Simulation summary

GaAl2InBAs5 in Cm, +3% equibiaxial strain in (001), other strain components zero / DFT-PBEsol (remark: without LO-TO splitting) / ω_max(Γ) 558 cm⁻¹
Y2AsN in P4/mmm / MACE-MPA-0 (machine-learned potential) (remark: without LO-TO splitting) / ω_max(Γ) 275 cm⁻¹
KCs2SbF6 in Fm-3m / DFT-PBEsol (remark: without LO-TO splitting) / ω_max(Γ) 457 cm⁻¹
Ge6SiC in P3m1, +1.5% (0001) biaxial strain / GFN1-xTB (tight binding) (remark: without LO-TO splitting) / ω_max(Γ) 541 cm⁻¹
radium strontium oxide Ra4SrO5 in I4/m / DFT-PBEsol (remark: without LO-TO splitting) / ω_max(Γ) 290 cm⁻¹
Cd2Pb4Se5Te in P-3m1, -0.75% (0001) biaxial strain / PET-MAD-S 1.6 (machine-learned potential) (remark: without LO-TO splitting) / ω_max(Γ) 157 cm⁻¹
TiTa2Si2C5 in P3m1 / DFT-PBEsol (remark: without LO-TO splitting) / ω_max(Γ) 760 cm⁻¹
barium lanthanum ruthenium oxide Ba2LaRuO6 in P-1, +1% (100) biaxial strain / DFT-PBEsol (remark: not the ground state; without LO-TO splitting) / ω_max(Γ) 721 cm⁻¹
radium strontium tungsten oxide Ra2SrWO6 in C2/m / DFT-r2SCAN (remark: without LO-TO splitting) / ω_max(Γ) 814 cm⁻¹
CdLiNaSiS2Se2 in P1 / PET-MAD-S 1.6 (machine-learned potential) (remark: without LO-TO splitting) / ω_max(Γ) 509 cm⁻¹
W-Pt-Cu compound WPtCu in P4/nmm, +1% (110) biaxial strain / DFT-PBEsol (remark: without LO-TO splitting) / ω_max(Γ) 229 cm⁻¹
rubidium palladium selenide Rb2Pd3Se4 in Fmmm, lattice parameters set to Cs2Pd3Se4 values / SevenNet-l3i5 (machine-learned potential) (remark: without LO-TO splitting) / ω_max(Γ) 207 cm⁻¹